Simulation summary

Ta2HfC2(0001) surface [R-3m]
functional: DFT (r2SCAN)
surface energy: 3.1 J/m²

FeB-type HfB [Pnma]
functional: DFT (LDA)
shear modulus G: 173 GPa
modulus of elasticity: 408 GPa

InBiSe [Pnma]
functional: hybrid DFT (HSE06)
computed minimum direct band gap: 1.14 eV

Tl4Pt4Rb3 [I-43m]
functional: DFT-PBEsol
compression modulus: 59 GPa

aragonite-type SrCO3
functional: r2SCAN (on a learned potential's structures, which DFT didn't relax again where its forces were small, with any size correction from that potential's own relaxations)
migration energy Em of Cu_i along the easiest route: 0.797 eV

Ni8V [I4/mmm]
functional: DFT (r2SCAN)
ρ_calc: 9.03 g/cm³
formation energy with respect to competing phases: 8 meV atom⁻¹
atomisation energy per atom: 4.75 eV per atom
total DOS at the Fermi energy: 0.99 per eV per atom

GaSiSe [R-3m]
functional: r2SCAN+rVV10
ρ_calc: 4.22 g/cm³
formation energy with respect to competing phases: 4 meV atom⁻¹
atomisation energy per atom: 3.96 eV per atom

CsCl-type RuSi(110) surface [Pm-3m]
functional: DFT (r2SCAN)
surface energy: 1.7 J/m²

BeCd3O4 [Pmn2_1], point defect N_O
functional: the study of a defect (r2SCAN, against HSE06's band edges)
energy of formation of the defect with the Fermi energy at the gap centre, in the growth limit that favours it: 3.21 eV

Al2SiTe [I-42d], neutral point defect V_Te
functional: r2SCAN+rVV10 with the RPA's correction
tellurium vacancy energy E_vac with the random-phase approximation (RPA) correction: 4.04 eV

Pb3Mg5Ba2 [Ibam]
functional: DFT (r2SCAN)
average volume per atom: 31 Å³/atom

CuAu-ordered GaAs0.5P0.5 [P-4m2]
functional: G0W0@r2SCAN, before the exciton
computed G0W0 band gap without excitonic effects: 2.04 eV

Ag3La12TlGe4S28 [P3]
functional: r2SCANh
net magnetic moment μ: 0.0 μB per atom

InGeTe3(10-17) surface [R-3]
functional: DFT (r2SCAN)
surface energy: 0.1 J/m²

ordered NiGe0.125Si0.875(20-1) surface [P-1], nonmagnetic calculation
functional: DFT (r2SCAN)
electron work function: 5.0 eV

Tl2SiSe3 [P-1]
functional: r2SCAN+rVV10
Eb (hydrogenic donor): 25.0 meV
donor Bohr radius: 15.4 angstrom
total (electronic + ionic) dielectric constant ε0 for screening of a point charge: 19.1